DFT results

HSE predicts that orthorhombic As2La4O4P2Pd3Pt (Fmm2) (remark: doubtful: it includes the strain energy of another functional's geometry) has an enthalpy of mixing ΔH_mix from the P4mm end members La2Pd2PAsO2 and La2Pt2PAsO2 of -9.084 meV/atom.